rhombohedral CsCrSe2 (space group R-3m), substitutional Cl on the Se site (Cl_{Se}), 1 in 14
functional: PET-OMat-S (machine-learned potential)
substitutional energy: -0.68 eV

monoclinic YZr5N6(010) (space group C2/m), 14.6 Å film
functional: HSE06
density of states within about 0.2 eV of the Fermi energy: 0.258 states/eV per atom

tetragonal KMoPO5Cl(100) (space group P4/nmm), 12.9 Å film
functional: LDA
remark: doubtful: it includes the strain energy of another functional's geometry
γ_surf: 0.52 J/m²

trigonal Mo3SnS5Se3 (space group P3m1)
functional: LDA
theoretical E_gap (HOMO-LUMO): 0.037 eV